First-principles data

compound, case, method, remark, Al 2p XPS chemical shift relative to the defect-free host [eV]
sapphire (aluminium oxide), "complex of lanthanum replacing aluminum and hydrogen at an interstitial site, charge -1, atom: Al with 6 O at 1.74 to 2.14 Å, 3.4 Å from the defect", HSE06 ΔSCF on r²SCAN geometries, "such values missed their lab check, which had only other elements", -0.68